Calculated properties

We ran r2SCAN on tetragonal NbNi4Zn5 intermetallic in P4/mmm and found that its volume is 12.4 Å³/atom.
When trigonal CsPbYBr6 (cesium lead yttrium bromide) in P312 is calculated with r²SCAN+rVV10, the volume is 41.4 Å³/atom.
We ran r2SCAN on orthorhombic CaAu3Al2 intermetallic in Pnma and found that its volume is 20.0 Å³/atom.
When monoclinic BaSr6Au3 intermetallic in P21/m is calculated with r2SCAN, the volume is 42.3 Å³/atom.
We ran r²SCAN+rVV10 on monoclinic Ag3S2Se2Sn in C2 and found that its volume is 25.0 Å³/atom.
When orthorhombic Pd5Sn intermetallic in Cmmm is calculated with r2SCAN, the volume is 15.6 Å³/atom.
We ran r2SCAN on tetragonal Mn2CoRu intermetallic in P4/mmm and found that its volume is 12.5 Å³/atom.
When hexagonal Cu5Al intermetallic in P-62m is calculated with r2SCAN, the volume is 11.8 Å³/atom.